Calculated properties

formula & symmetry & case & method & remark & result & experiment \\
\hline
PdPtIn$_{2}$ & P4/mmm & - & DFT (PBEsol) & - & transverse wave speed c$_{T}$ in a polycrystalline solid 1.518 km/s; θ$_{D}$ from elastic constants 198.1 K & - \\
Ba$_{2}$HgAsBi(100) slab & Cmc2$_{1}$ & 7.2 Å film & hybrid DFT (HSE06) & - & valence band maximum below the vacuum level 3.72 eV & - \\
Mg3Ga & Pmmn & Hg substituting for Ga, 1 in 8 & PET-MAD-S 1.6 (machine-learned potential) & - & ΔE$_{sub}$ -0.29 eV & - \\
alpha-ZrSi & Pnma & - & hybrid DFT (HSE06) & doubtful: it includes the strain energy of another functional's geometry & ΔE$_{f}$ -1.04 eV atom⁻¹ & formation enthalpy = -37 kcal/mol (FeB type, 298 K) \\
Ca2Ru3CoGe4 & P-4m2 & Os substituting for Ru (site 1 of 3), 1 in 9 & DFT (r2SCAN) & - & ΔE$_{sub}$ 0.62 eV & - \\
Sc2Zn3Ge & Fmmm & - & hybrid DFT (HSE06) & - & N(E) within ~0.4 eV of E$_{F}$ 0.443 states/eV per atom & - \\
ordered Sb$_{2}$S$_{1.5}$Te$_{1.5}$ & P2/m & - & MACE-MPA-0+D3(BJ) (machine-learned potential) & - & bulk modulus B 31 GPa & - \\
MgZnAl$_{4}$O$_{8}$ & Amm2 & - & PBEsol+D3(BJ) & doubtful: it includes the strain energy of another functional's geometry & ΔE$_{f}$ -2.79 eV atom⁻¹ & - \\
Na$_{3}$Bi & P$\bar{3}$c1 & Bi-site Si (Si$_{\mathrm{Bi}}$), 1 in 6 & hybrid DFT (HSE06) & - & calculated gap between the highest occupied and lowest unoccupied levels 0.000 eV; cell spin magnetic moment 1 μB & - \\
Co$_{2}$Ga$_{2}$Sn & P$\bar{3}$m1 & neutral Ga on the Co site (Ga$_{\mathrm{Co}}$), 30-atom cell, from the pure elements & DFT (r2SCAN) & doubtful: it includes the strain energy of another functional's geometry & energy of formation 0.52 eV & - \\
C15 Mg$_{2}$Th & - & - & MS-PBEl & - & N(E) within ~0.4 eV of E$_{F}$ 0.998 states/eV per atom & - \\
La$_{3}$CrAlS$_{7}$ & P6$_{3}$ & neutral interstitial S (S$_{\mathrm{i}}$), 24-atom cell & DFT (PBEsol) & doubtful: the moment doesn't fit the electron count, so bands are partly filled on this k-mesh & cell spin magnetic moment 6.5 μB; highest spin moment of any atom 2.698 μB & - \\